Simulation summary

crystal  space group  method  remark  result
hexagonal Co3GeSi2  P6/mmm  r2SCAN  has imaginary modes  most negative vibrational frequency of the lattice -122 cm⁻¹; highest phonon frequency ω_max 489 cm⁻¹
monoclinic C14H10MnN6Ni  C2/m  r2SCAN+rVV10  has imaginary modes  most negative vibrational frequency of the lattice -47 cm⁻¹; highest phonon frequency ω_max 3195 cm⁻¹
trigonal AsTe  P-3m1  r2SCAN+rVV10  has imaginary modes  most negative vibrational frequency of the lattice -23 cm⁻¹
cubic Ti8CaSr7O24  Pm-3m  r2SCAN  has imaginary modes  most negative vibrational frequency of the lattice -94 cm⁻¹; highest phonon frequency ω_max 849 cm⁻¹
trigonal TeSe2  P-3m1  r2SCAN+rVV10  has imaginary modes  most negative vibrational frequency of the lattice -37 cm⁻¹
K3Sm(BO3)2  Pnma  r2SCAN  has imaginary modes  most negative vibrational frequency of the lattice -25 cm⁻¹; highest phonon frequency ω_max 1405 cm⁻¹; highest zone-centre LO frequency 1405 cm⁻¹
tetragonal Cu3SiO4  I-42m  r2SCAN  has imaginary modes  most negative vibrational frequency of the lattice -147 cm⁻¹
Ba4Sm2Cu2O9  P-4n2  r2SCAN  has imaginary modes  most negative vibrational frequency of the lattice -18 cm⁻¹; highest phonon frequency ω_max 624 cm⁻¹; highest zone-centre LO frequency 624 cm⁻¹
SmFe3(BO3)4  R32  r2SCAN+U  has imaginary modes  most negative vibrational frequency of the lattice -23 cm⁻¹; highest phonon frequency ω_max 1410 cm⁻¹; highest zone-centre LO frequency 1401 cm⁻¹
tetragonal ZnBi2O4  P4_2/mbc  r2SCAN  has imaginary modes  most negative vibrational frequency of the lattice -48 cm⁻¹; highest phonon frequency ω_max 698 cm⁻¹
orthorhombic ZrPbO3  Amm2  r2SCAN  has imaginary modes  most negative vibrational frequency of the lattice -100 cm⁻¹; highest phonon frequency ω_max 801 cm⁻¹; highest zone-centre LO frequency 679 cm⁻¹
cubic Ga16Ru7Sc6  Fm-3m  r2SCAN  has imaginary modes  most negative vibrational frequency of the lattice -14 cm⁻¹; highest phonon frequency ω_max 281 cm⁻¹
tetragonal Cu2YLa3O8  P4mm  r2SCAN  has imaginary modes  most negative vibrational frequency of the lattice -59 cm⁻¹
orthorhombic Ti2GeO6  Ibam  r2SCAN  has imaginary modes  most negative vibrational frequency of the lattice -45 cm⁻¹; highest phonon frequency ω_max 1034 cm⁻¹; highest zone-centre LO frequency 1033 cm⁻¹
orthorhombic Sn2SrF11  Cmmm  r2SCAN  has imaginary modes  most negative vibrational frequency of the lattice -39 cm⁻¹; highest phonon frequency ω_max 660 cm⁻¹; highest zone-centre LO frequency 647 cm⁻¹
trigonal NiMgBaF6  P-31c  r2SCAN+U  has imaginary modes  most negative vibrational frequency of the lattice -14 cm⁻¹; highest phonon frequency ω_max 530 cm⁻¹